{"formula": "GeInSbSe", "sg": "P3m1", "case": "at the lattice parameters of GeGaSbSe", "xc": "r²SCAN+rVV10", "calculated VBM–CBM gap [eV]": 0.26}
{"formula": "ZnInF6", "sg": "R-3", "case": "+3.6% [0001]/[1-100] shear strain", "xc": "r²SCAN", "average nearest-neighbor distance [Å]": 1.946, "min. Zn–1NN distance [Å]": 1.915, "maximum first-shell bond length around zinc [Å]": 1.959}